YInSc₈Ga₂N₁₂ in No. 12 was studied in PET-MAD-S 1.6 (machine-learned potential) (remark: doubtful: the cell and its end members may not have kept one structure), where its alloy formation enthalpy from the Cmmm parent compounds YSc₄GaN₆ and InSc₄GaN₆ equals -8.742 meV per atom.